First-principles data

r²SCAN run on CsP4N7 (Pnma) finished: r2SCAN gap without the coupling = 4.33 eV
r²SCAN run on RbTiSbO4 (P21/m, monoclinic) finished: r2SCAN gap without the coupling = 3.40 eV
r²SCAN run on Tl2TiCl6 (Fm-3m) finished: r2SCAN gap without the coupling = 2.21 eV
r²SCAN run on Cu2C3N3H5I2 (P-1, triclinic) finished: r2SCAN gap without the coupling = 2.17 eV
r²SCAN run on Ac2ZnTiO6 (P4mm, tetragonal) finished: r2SCAN gap without the coupling = 2.22 eV
r²SCAN run on AgScZrSe4 (Imma, orthorhombic) finished: r2SCAN gap without the coupling = 0.48 eV
r²SCAN run on RbBi (P21/c, monoclinic) finished: r2SCAN gap without the coupling = 0.61 eV
r²SCAN run on C32H22F2N6NiS4 (P-1, triclinic) finished: r2SCAN gap without the coupling = 1.39 eV